First-principles data

DFT-PBEsol gives monoclinic BiZnAg (C2/m, no. 12) a D(E) averaged from about 0.4 eV below to about 0.4 eV above EF of 0.255 states/eV per atom.
DFT-PBEsol predicts that MnCo3Se4 (P-43m) has a D(E) averaged from about 0.4 eV below to about 0.4 eV above EF of 0.879 states/eV per atom, a DOS spin polarization near EF of -4.63 % and a maximum atom-resolved spin moment of 1.355 Bohr magnetons.